formula	symmetry	case	functional	remark	result
Cl/Si(111), coverage 10.4 Cl nm⁻², adsorbed on the clean 2×2 adatom/rest-atom reconstruction	-	1.53 nm² cell	r²SCAN+rVV10	a rebuilt layer, which a real surface needn't reach; this method missed its lab check on level shifts	vacuum-level shift ΔE_vac from the unmodified surface, with the slab-interior potential as reference 0.97 eV
hydrogenated amorphous silicon carbonitride (SiCN:H) with 21% H (modelled as Si46N32C26H28)	-	one CH4 molecule, at one cell's bottleneck, in a ring of 10 Si, 6 C and 4 N atoms, centred 1.82 Å from the nearest atom of the undisturbed glass, closest contact H to H 1.73 Å	r²SCAN+rVV10	the glass is a bond-switching model; for the intact gas, which may also react with the glass	hop length d over the migration barrier 5.7 angstrom; largest net host-atom displacement for the hop across the barrier 0.2 angstrom; hopping barrier for that one jump from its shallower minimum, using coarser settings 0.93 eV; E_TS − E(deeper site) for that single hop at coarser settings 1.01 eV
N vacancy complexed with added hydrogen near the interface of a Si3N4 film with its Si(001) substrate	-	3.7 Å into the amorphous Si3N4 from interface 1	DFT-r2SCAN	one site in one model; shallow levels aren't counted	most stable charge state over the full Si bandgap 0.00 e
gaseous NBr3	-	name: nitrogen tribromide	G0W0@ωB97X-D3(BJ)//ωB97X-D3(BJ)	not checked against measurements	IE of occupied level 7, numbered from the top with degenerate levels merged 21.7 eV; IE of occupied level 8, numbered from the top with degenerate levels merged 25.1 eV; IE of occupied level 9, numbered from the top with degenerate levels merged 29.3 eV
polar orthorhombic (Pca21) ZrO2 with Ba on 6.25% of the cation sites and compensating vacancies on 3.12% of the O sites	-	(001) film at +2% biaxial strain, one quasi-random Zr30Ba2O62 cell, lowest unconstrained path found for polarization reversal in 32 formula units	r²SCAN+rVV10	not checked against measurements	ferroelectric switching energy barrier 39.4 meV per formula unit
O monovacancy near the interface of Al2O3-capped, As-terminated In0.5Ga0.5As(001)	-	3.6 Å into the amorphous Al2O3 from interface 2, the lower As-terminated (001) face of In0.5Ga0.5As against Al2O3, at a site bonded to 3 Al	HISS	one site in one model; a metastable level in HSE06; includes a wider rearrangement of the stack; not converged with the cell's size; the same calculation in HSE06 missed its lab check	E_t − E_v (+1/0), In0.5Ga0.5As 0.36 eV
gas-phase proton-transfer reaction GeCl4 + CH3CH(CH3)OH → GeCl3OCH(CH3)2 + HCl	-	-	transition-state theory with Eckart tunneling on ωB97M-V//ωB97X-D3(BJ)	this method missed its lab check on rates	common logarithm of the limiting high-pressure reaction probability per collision at 100 °C -14.0; common logarithm of the limiting high-pressure reaction probability per collision at 200 °C -12.3; common logarithm of the limiting high-pressure reaction probability per collision at 300 °C -11.2; common logarithm of the limiting high-pressure reaction probability per collision at 400 °C -10.4
beta-Si3N4	-	Sc-for-Si substitution (ScSi), charge 0, spin 1/2, about Cs symmetry, nucleus: Si with 4 N at 1.71 to 1.74 Å, 1.74 Å from the atom with the most spin, the lower in isotropic coupling's size of 2 such	r²SCAN on HSE06 geometries	the isotropic part lacks core polarization	A_iso(²⁹Si) 22.6 MHz; A_dip(²⁹Si) (A∥ = A_iso + 2A_dip) 0.32 MHz
Mg on Hf's site near the interface of amorphous HfO2 on amorphous SiO2	-	0.2 Å into the amorphous SiO2 from interface 2, at a site bonded to 7 O, Fermi level at the VBM of amorphous HfO2, against hcp Mg and hcp Hf	DFT-HSE06	one site in one model; not converged with the cell's size; a hybrid's energy for a metal is a doubtful reference; not checked against measurements	E_form(q = -2) 8.81 eV
interstitial carbon near the 4H-SiC(1-100)/SiO2 interface	-	1.1 Å into the amorphous SiO2 from interface 1, bonded to 1 C + 1 O at charge +2, bonded to 1 O + 2 Si at charge -2, Fermi level at the VBM of 4H-SiC, against graphite	DFT-HSE06	one site in one model; includes a wider rearrangement of the stack; its rebonding leaves an atom further out short of a bond; the defect moves or rebonds away from this site; its depth differs with its charge; not checked against measurements	E_form(q = +1) 2.32 eV
Pca2_1 HfO2 with 12.5 cat.% La clustered on adjacent cation sites and compensating V_O on 3.12% of O sites	-	stress-free, Hf28La4O62 cell, uniform polarization reversal through the tetragonal structure	DFT (LDA)	the same calculation in r2SCAN+rVV10 missed its lab check; the polar phase is strongly distorted; real films switch at far lower fields	intrinsic coercive field from the maximum slope of the switching path, forward 3.8 MV/cm; intrinsic coercive field from max. dE/dP along the path, backward switching 3.5 MV/cm
gaseous GeCl(NMe2)	-	name: chloro(dimethylamido)germanium	binary-encounter-Bethe (BEB) theory on G0W0 levels//ωB97X-D3(BJ)	not checked against measurements	electron-impact TICS at 10 eV 0.150 Å²; electron-impact TICS at 12 eV 0.933 Å²; electron-impact TICS at 15 eV 2.82 Å²; electron-impact TICS at 20 eV 6.45 Å²; electron-impact TICS at 30 eV 11.4 Å²; electron-impact TICS at 50 eV 15.1 Å²
surface reaction CHC* → C2* + H* on CsCl-type RuSi (110), Ru/Si-terminated, carrying 14.4 Si per nm² beforehand	-	0.97 nm² cell	r²SCAN+rVV10//rev-vdW-DF2	the same calculation in rev-vdW-DF2 missed its lab check on clean surfaces' barriers; an adsorbed state may be short-lived; the barrier may be too high, as the path starts above the reactants' lowest state; the surface itself rearranges	energy barrier for the surface reaction from the adsorbed initial state 2.09 eV
GaSb (F-43m) with Sc on 3.12% of the Ga sites (5.5×10²⁰ cm⁻³)	-	periodic array of neutral dopants, at the undoped r2SCAN+rVV10 lattice, no spin-orbit coupling	TASK on r²SCAN geometries	not checked against measurements	L-valley offset from the conduction band edge in the undoped material 0.225 eV; change with doping in the height of the L valley above the conduction band edge -0.031 eV; E_Δ − E_CBM (undoped, valley at k = 0.81 k_X) 0.684 eV; doping-induced change in the Δ-valley energy (k = 0.81 ΓX) relative to the conduction band edge -0.157 eV
In3AlAs4	P-43m	Pt on In's site, an ordered alloy	DD-RSH-CAM	-	upper limit of the stable charge-state range 1 e; lowest value of q among the stable charge states -1 e
rutile (TiO2)	-	defect pair of a F-for-O substitution and a F-for-O substitution (FO–FO), charge 0, spin 1, about C2 symmetry, nucleus: Ti with 6 O at 2.00 to 2.03 Å, with the most spin, mean of 2 alike	r²SCAN on HSE06 geometries	hardly checked against measurements for such a metal; the orbital term is left out, and may be large; in a test radical the isotropic part was over 25% off the all-electron value	A_dip(⁴⁷Ti) (A∥ = A_iso + 2A_dip) 4.04 MHz
C_Si–H complex near the Si(001)/HfO2 interface	-	3.2 Å into the Si from interface 1, the upper (001) face of Si against HfO2	HISS	one site in one model; one charge is only metastable; the passivant doesn't stay bonded at the defect; its depth differs with its charge; the same calculation in HSE06 missed its lab check	trap energy E_T − E_V for the +1/0 transition, referenced to the Si valence band 1.67 eV
polar orthorhombic (Pca21) ZrO2 with Se on 3.12% of the anion sites	-	stress-free, Zr32O62Se2 cell	DFT-r2SCAN	not checked against measurements	lattice constant a 5.324 angstrom; cell length b 5.118 angstrom; lattice constant c 5.124 angstrom
AlN(0001), with three F for every four top Al atoms	-	O atom (bonded to H and C, and to Al of the surface; donating an H bond to F) of intact adsorbed acetylacetone (enol), coverage 1.00 per nm²	r²SCAN ΔSCF on r²SCAN+rVV10 geometries	its lab check passed, but had no case like this; the slab has an unscreened polarization field; the slab's own field lowers the top's lines by roughly 0.55 eV against the substrate's; a bond of the surface opens	O 1s binding energy (referenced to the vacuum level of the adsorbate-free surface, calibrated to one measured line) 540.53 eV
α-Al2O3	R-3c	Pt on Al's site, net spin 1 μB at charge -2 and 0 μB at charge -3	DFT-r2SCAN	one charge is never the lowest (negative U); such values missed their lab check	Franck–Condon relaxation energy in charge state -2 after a vertical transition from charge state -3 1.52 eV; Huang-Rhys parameter for charge state -2, from the relaxed geometry of charge state -3 54; effective phonon energy ħΩ in charge state -2, along the -2/-3 configuration coordinate 23 meV; Franck–Condon relaxation energy in charge state -3 after a vertical transition from charge state -2 1.60 eV; Huang-Rhys parameter for charge state -3, from the relaxed geometry of charge state -2 49; effective phonon energy ħΩ in charge state -3, along the -2/-3 configuration coordinate 26 meV
zinc-blende InSb	#216	Nb-for-In substitution (NbIn)	DD-RSH-CAM	this method missed its lab check	only stable charge state 0.00 e
α-cristobalite SiO2(101) with 4.9 single silanols per nm²	-	Si atom (in C4H13N2O3Si; bonded to H and 2 N, and to O of the surface) of the adsorbed product of the step O-SiH(NMe2)2* + O3 → O-SiH(NMe2)(NMeCH2-OOOH)* (earlier: SiH(NMe2)3 binds at O-H and loses NMe2 as HNMe2), coverage 0.61 per nm²	r²SCAN+rVV10	the product may have lower forms	Si–H bond length 1.48 angstrom; smallest bonded Si–N distance 1.72 angstrom; longest Si–N bond length 1.75 angstrom; length of the Si-O bond to the substrate 1.63 angstrom; height z (z = 0 at the top heavy atom of the adsorbate-free surface) 1.6 angstrom
bare Pt(111) surface	-	ordered monolayer of the phosphonic acid C10H6F17O3P (R-PO(OH)2 → RPO3H* + ½ H2, R = 1H,1H,2H,2H-perfluorodecyl), 3 molecules per nm², 1 per cell	optB88-vdW on rev-vdW-DF2 geometries	this kind of calculation missed its lab check; such changes were mostly too negative; noisy by about 0.05 eV	Φ_coated − Φ_uncoated -0.10 eV
Sn at the W Σ3 (112) symmetric tilt GB with [1-10] tilt axis (bcc)	-	substituting on the most open W site, one solute atom per 0.74 nm²	DFT-r2SCAN	this method missed its lab check	ΔE_seg (bulk W substitutional reference, negative = exothermic segregation) -0.29 eV
TaC	#225	He_i migration	RPBE + harmonic transition-state theory on rescaled r²SCAN geometries and vibrations	not checked against measurements; the barrier differs much at the rougher settings that chose the path; most of the impurity would be trapped at vacancies, so a measured diffusivity would be lower	log₁₀ D (D in m²/s) at 100 °C -14.9; log₁₀ D (D in m²/s) at 400 °C -11.0; log₁₀ D (D in m²/s) at 800 °C -9.1; diffusion activation energy Q (from the slope of the Arrhenius plot at 400 °C) 0.65 eV; common logarithm of the diffusion frequency factor D₀ in m²/s at 400 °C -6.1
bixbyite In2O3	-	defect pair of a Zn-for-In substitution and a Zn-for-In substitution (ZnIn–ZnIn), charge -1, spin 1/2, on the In site with 6 O at a mean 2.18 Å and the In site with 6 O at a mean 2.19 Å, about C1 symmetry, nucleus: In with 6 O at 2.14 to 2.21 Å, 3.97 Å from the atom with the most spin	PBEsol on HSE06 geometries	this charge is never the stable one; the isotropic part lacks core polarization	indium-115 isotropic HFC constant -38.6 MHz; anisotropic ¹¹⁵In hyperfine interaction constant b (A∥ = a + 2b) 1.19 MHz
SiH3N(CH3)2 adsorbed on the Si-terminated (10-12) face of TaSi2 after preadsorption of 3.9 N(CH3)2 species per nm²	-	1.53 nm² cell	RPBE//rev-vdW-DF2	the same calculation in rev-vdW-DF2 missed its lab check on clean surfaces; an adsorbed state may be short-lived; it may split as it lands	E_ad (negative = bound) 0.32 eV
surface reaction CH3CH2CCHCCHCH_ads → CHCHCCHC_ads + C2H5_ads at the Co/Si-terminated (110) surface of CoSi2	-	-	harmonic transition-state theory on r²SCAN+rVV10//rev-vdW-DF2	the same calculation in rev-vdW-DF2 missed its lab check on barriers	log10(k_1/s⁻¹), forward step, T = 200 °C -2.7; log10(k_1/s⁻¹), forward step, T = 300 °C 0.0; log10(k_1/s⁻¹), forward step, T = 400 °C 1.9; lg(k_rev/s⁻¹) at 300 °C, site-normalised, unit coverages 4.8
initially bare cubic TaN(100), then modified (N replaced by 3 F: 5.2 per nm²)	-	recoil ejection of F from the surface, kick along the outward normal to the F atom, which has 2 F-Ta bonds to the surface and is outermost, 0.77 nm² cell at 0 K	r²SCAN molecular dynamics	not checked against measurements; the fragment may still share charge with the slab where its flight was stopped	outward E_kin of F after escape (estimate for 6.396 eV recoil) 0.24 eV
bulk PbF2	Fm-3m	etch reaction PbF2(s) + NH3(g) → PbF2(NH3)(g)	ωB97M-V//r²SCAN+rVV10	only r2SCAN+rVV10 has a lab check's verdict	overall reaction energy per atom removed 1.60 eV
Mo	#229	periodically ordered alloy containing 1 Pt_Mo per 16 Mo lattice sites, neutral Mo15Pt cell of symmetry Pm-3m, in tension along [100], other stresses relaxed	DFT-r2SCAN	not checked against measurements; earlier instabilities weren't tested	ideal tensile strength σ_ideal at the first Cauchy stress maximum 22.7 GPa; nominal tensile strain at the stress maximum 11.2 %; change in ideal tensile strength relative to the pure host -28.2 %
grain boundary diffusion of Co along the Σ5 (310)[001] symmetric tilt grain boundary in fcc Rh	-	-	DFT-PBEsol	the same calculation in r2SCAN missed its lab check; may depend on the cell's width	diffusion activation energy along [001], including any defect formation 2.11 eV; diffusion activation energy along [1-30], including any defect formation 1.68 eV; activation energy in the easiest direction minus the bulk value -2.11 eV; Q_gb,min − Q_bulk + E_seg -2.30 eV